Crystal & Case & Method & Remark & Nuclear quadrupole coupling constant C_Q of ¹⁷O [MHz] \\
\hline
amorphous InGaZnO4 of low density (5.53 g/cm³) & O atom (bonded to 1 In, 1 Ga and 1 Zn; 3.97 Å from the defect) at an O vacancy (charge 0; the missing O was bonded to 3 In and 1 Ga; nearest metals In at 2.2 Å, Ga at 2.2 Å, In at 2.4 Å, In at 2.8 Å and In at 3.0 Å) & HSE06 on r2SCAN geometries & such values missed their lab check; a learned potential made the glass & 4.69 \\
amorphous In-Ga-Zn oxide (In:Ga:Zn = 5:1:3) & O atom (bonded to 4 In; 3.02 Å from the defect) at an O vacancy (charge +2; the missing O was bonded to 2 In and 1 Zn; nearest metals Zn at 2.2 Å, In at 2.3 Å, In at 2.7 Å, Zn at 3.2 Å and In at 3.3 Å) & HSE06 on r2SCAN geometries & such values missed their lab check; a learned potential made the glass & -3.33 \\
amorphous In-Ga-Zn-O (In:Ga:Zn = 3:1:2) & O atom (bonded to 2 Ga and 1 Zn; 3.29 Å from the defect) at an O vacancy (charge 0; the missing O was bonded to 2 In and 1 Ga; nearest metals In at 1.7 Å, In at 2.3 Å, Ga at 2.4 Å, Ga at 3.1 Å and Zn at 3.5 Å) & HSE06 on r2SCAN geometries & such values missed their lab check; a learned potential made the glass; it may ionize in a larger cell & 5.83 \\